DFT results

With LAK on r2SCAN geometries, we obtain for a Ga atom (bonded to 5 O; 3.94 Å from the defect) at interstitial H (charge -1; as a hydroxyl; nearest metals Zn at 2.5 Å, Ga at 2.7 Å, Ga at 2.8 Å, Zn at 2.8 Å and In at 2.9 Å) in amorphous InGaZnO4 (cooled at 3 K/ps) (remark: such values missed their lab check; a learned potential made the glass; metals trap two of the electrons, and in HSE06 such forms are almost never as stable as charge +1) a quadrupole coupling C_Q of ⁷¹Ga of 21.7 MHz.